In2Al3P4Sb (space group R3m), +1% biaxial strain in the (11-20) plane; DFT-PBEsol; theoretical band-gap energy 0.35 eV
triclinic ScAsS4 (space group P-1, triclinic); r2SCAN+D3(BJ)-ATM; theoretical band-gap energy 1.49 eV
orthorhombic BAlAs2 (space group Pmm2, orthorhombic), (001) biaxial strain, ε = +1.5%; DFT (LDA); theoretical band-gap energy 0.00 eV
BaSrLuAsO6 (space group F-43m); DFT-r2SCAN; theoretical band-gap energy 4.13 eV